r2SCAN+rVV10 run on AlMe2Cl adsorbed on AlN(10-10), with one F on each top Al and one H on each top N, coverage 1.08 per nm², intact finished: deformation energy of the surface = 0.15 eV, deformation energy of the adsorbate = 0.26 eV, interaction energy of the deformed adsorbate and surface = -1.58 eV, nonlocal dispersion term of the adsorption energy = -0.35 eV
PBEsol ΔSCF on r2SCAN geometries run on ZnGaInO₄ in #10, fluorine–fluorine defect pair (Fᵢ–Fᵢ), Ga and Zn ordered in rows, charge 0, on the O site with 2 Ga at 1.89 to 1.90 Å and 2 Zn at 1.99 to 2.34 Å, atom: F with 1 Ga at 1.90 Å, 2 Zn at 1.93 to 2.38 Å and 1 F at 2.42 Å, part of the defect (remark: such values missed their lab check, which had only other elements) finished: core-level F 1s binding-energy shift (relative to F on O's site at charge +1) = -0.92 eV
ωB97M-V//r2SCAN+rVV10 run on As(NMe2)3 adsorbed on hydroxylated α-Al2O3(0001), with 15.3 bridging OH per nm², coverage 0.73 per nm², intact (remark: not checked against measurements) finished: adsorption energy (negative if bound) = -0.91 eV
r²SCAN run on monoclinic ZrO2 in P21/c, C on O's site next to Mg on Zr's site, charge +2, on the O site with 3 Zr at 2.05 to 2.16 Å, atom: Mg with 6 O at 1.96 to 2.45 Å and 1 C at 2.35 Å, part of the defect finished: Bader charge of Mg (ground state) = 1.68 e